Calculated properties

- FeSbO2F2 (C2/c): r2SCAN+U (remark: without LO-TO splitting) top optical phonon 707 cm-1
- orthorhombic Ba2SiO4, at 300 K: DFT-r2SCAN lattice thermal conductivity 1.2 W/(m K), isotopically pure lattice thermal conductivity 1.2 W/(m K), lattice thermal conductivity in 100 nm grains 1.0 W/(m K), lattice thermal diffusivity 0.58 mm²/s, isochoric heat capacity 1.99 MJ/(m³ K), heat capacity weighted anharmonic linewidth percent of frequency 4.8
- β1-K2UF6: r2SCAN+U and HSE06 elastic constant (C11) 79.2 GPa, elastic constant (C12) 39.2 GPa, elastic constant (C13) 26.1 GPa, elastic constant (C33) 138 GPa, elastic constant (C44) 18.8 GPa
- Sr2CoTaO6 (Fm-3m), electrons: r2SCAN+U + spin-orbit coupling Seebeck coefficient at 300 K (doping 1e+18 per cm³) -670 μV/K, Seebeck coefficient at 300 K (doping 1e+19 per cm³) -472 μV/K, Seebeck coefficient at 300 K (doping 1e+20 per cm³) -273 μV/K, Seebeck coefficient at 300 K (doping 1e+21 per cm³) -85 μV/K